C2H4 adsorbed on Al/Cu-terminated η2-CuAl(001) (axes b < c < a) | rev-vdW-DF2 | smallest bond length between C of the adsorbate and Al of the surface 2.02 Å | C–H bond distance in the adsorbate 1.11 Å | C–C bond length in the adsorbate 1.53 Å
CH₃C(CH)N adsorbed on θ-CuAl₂(101) (Al/Cu-terminated) | rev-vdW-DF2 (remark: the surface itself rearranges) | smallest bond length between C of the adsorbate and Al of the surface 1.97 Å | smallest bond length between C of the adsorbate and Cu of the surface 2.20 Å | smallest bond length between N of the adsorbate and Al of the surface 1.96 Å | largest C-H bond length inside the adsorbate 1.11 Å | longest C-C bond length in the adsorbate 1.50 Å | C–N bond distance in the adsorbate 1.43 Å